r²SCAN gives the Mg-C pair (Mg on Ru's site and interstitial C) in Ru [P63/mmc] (96-site supercell, 3.29 Å apart, sharing 3 host neighbours, C beside 6 Ru) a minimum C-Ru distance of 1.99 Å.